crystal; case; theory; remark; total-energy difference, final state (relaxed slab, departed species at rest) minus initial state (undisturbed slab, free projectile) [eV]
Cl-exchanged β-Si3N4(0001) (6.0 NH2 and 6.0 NH per nm², 6.0 NH2→Cl exchanges per nm²); one impact of a neutral 25 eV Ar atom, straight down the normal, aimed 0.08 Å off the H atom sitting 0.7 Å above the top and 0.49 Å off the N atom sitting 0.1 Å below the top, slab at 0 K; PBEsol on r²SCAN geometries; "not checked against measurements; one trajectory, not a mean"; 1.84